AgCuZnSiTe4 [I-4], Ga substituting for Si, 1 in 4 by DFT-r2SCAN => a-axis length 6.062 Å, c lattice constant 12.32 Å, average nearest-neighbor distance at the 4-coordinate dopant site 2.632 Å, change in average atomic volume 0.300 %
orthorhombic Al8AsP7 [No. 38] by DFT-r2SCAN => a-axis length 3.892 Å, lattice constant b 7.783 Å, c lattice constant 22.00 Å
SrMg2CrN4 [Pmn21] by DFT-HSE06 => a-axis length 7.203 Å, lattice constant b 5.595 Å, c lattice constant 5.377 Å
cubic Fe2Pt [No. 227] by DFT-r2SCAN => a-axis length 6.777 Å
Ta4AlB10 [P6/mmm], Ti substituting for Ta (site 1 of 2), 6.25% Ti by DFT-r2SCAN => a-axis length 3.051 Å, c lattice constant 16.75 Å, average nearest-neighbor distance at the 12-coordinate dopant site 2.436 Å, change in average atomic volume -0.322 %
TiGaF6 [R-3], Sn substituting for Ti, 1 in 4 by DFT-r2SCAN => a-axis length 5.073 Å, c lattice constant 13.96 Å, average nearest-neighbor distance at the 6-coordinate dopant site 2.312 Å, change in average atomic volume 4.357 %
hexagonal CdCl3Fr [No. 194] by DFT-r2SCAN => a-axis length 7.460 Å, c lattice constant 6.502 Å
tetragonal Si5Sn3 [No. 115], Ga substitutional on Sn (GaSn) (site 2 of 2), 1-in-12 replacement by DFT-r2SCAN => a-axis length 4.113 Å, c lattice constant 11.78 Å, average nearest-neighbor distance at the 4-coordinate dopant site 2.421 Å, change in average atomic volume -1.476 %